First-principles data

With r2SCAN+SOC, we obtain for electrons in Y3Ag3SnS8 (space group R-3m) (remark: The undoped crystal's own electrons and holes change the coefficient by 10 μV/K or more up to 10¹⁹ per cm³ at 600 K and up to 10¹⁹ at 900 K, and the second set's often at heavier doping and lower temperature too. Those values hang on the gap, and on giving electrons and holes the same relaxation time. r2SCAN usually makes a gap too narrow. HSE06 gives these bands a gap of 1.05 eV) a thermopower at 300 K for a doping level of 1e+18 cm⁻³ of -433 μV/K, a thermopower at 300 K for a doping level of 1e+19 cm⁻³ of -243 μV/K, a thermopower at 300 K for a doping level of 1e+20 cm⁻³ of -100 μV/K and a thermopower at 300 K for a doping level of 1e+21 cm⁻³ of -15 μV/K.